Computed values

AbbA/BaC-stacked PtSSe over GaS (S, Pt and Se planes from the bottom up), stacking order: bottom → top, anions: uppercase, in-plane lattices: strained to match
functional: rev-vdW-DF2
remark: not checked against measurements
electrostatic potential step (vacuum above minus below): 586.7 mV
interlayer shear mode of rigid layers: 14.7 cm-1
interlayer breathing mode of rigid layers: 30.0 cm-1

α-In2Se3-structured bilayer In2S3 with cation coordination 6-4-4-6 and site sequence AcBbA BcCaB from bottom to top, out-of-plane pressure of 1 GPa, stacking labeled bottom to top, anions in uppercase
functional: HSE06-D3(BJ) on r2SCAN+rVV10 geometries
remark: not checked against measurements; a layer's own planes slip at some shifts, so it may keep its form only by symmetry
electrostatic potential step (vacuum above minus below): 27.8 mV

a bilayer of HfSSe (S-Hf-Se from the bottom) on GaSe in AbbA AcB stacking, sites lettered from the bottom, anions in capitals, strained to a common lattice
functional: optB86b-vdW
remark: not checked against measurements
electrostatic potential step (vacuum above minus below): -131.1 mV

AbC AbC-stacked parallel MgCl2-on-SnS2 heterobilayer, stacking order: bottom → top, anions: uppercase, in-plane lattices: strained to match
functional: HSE06-D3(BJ) on r2SCAN+rVV10 geometries
remark: not checked against measurements
electrostatic potential step (vacuum above minus below): 79.5 mV